DFT results

crystal; symmetry; system; method; theoretical energy gap [eV]; observed
In2AlGaMg2O8; Pm; +3% uniaxial strain along [001]; MS2; 2.27; -
Al3SbAs2; Imm2; -; HSE06@PBE; 1.64; -
cubic strontium titanate; -; -; GLLB-SC; 4.06; band gap = 3.2 eV (298 K)
NiMnSr2O6; P4/mmm; -; PBEsol; 0.00; -
Hf11VO24; Pmm2; -; PBE; 0.36; -
GeSi2N4; P2_1/m; -; HSE06@PBE; 5.22; -
InScO3; R3c; -1% biaxial strain in the (10-10) plane; HSEsol; 4.39; -
AuZn2Ga2; Ccc2; on the lattice of AuZn2Sn2; PBE; 0.00; -